Simulation summary

Cl⁻ + SiI⁺ ion-pair channel of gas-phase SiClI under electron impact by PBE0-D3(BJ)//ωB97X-D3(BJ) (remark: not checked against measurements) → thermodynamic threshold energy at 0 K 8.07 eV
the gas-phase dissociative electron attachment e⁻ + EtPO3H2 → CH3CHP(O)(OH)2⁻ + H, parent molecule: ethylphosphonic acid by B2GP-PLYP-D3(BJ)//ωB97X-D3(BJ) (remark: not checked against measurements) → thermodynamic threshold energy at 0 K 2.65 eV
gas-phase dissociative ionization e⁻ + Sn(O)Me → SnO + CH3⁺ + 2 e⁻ by CCSD(T)//ωB97X-D3(BJ) (remark: not checked against measurements) → thermodynamic threshold energy at 0 K 10.20 eV
gas-phase electron-impact dissociative ionization e + As(OH)2 → As(OH)⁺ + OH + 2e by B2GP-PLYP-D3(BJ)//ωB97X-D3(BJ) (remark: not checked against measurements) → thermodynamic threshold energy at 0 K 11.87 eV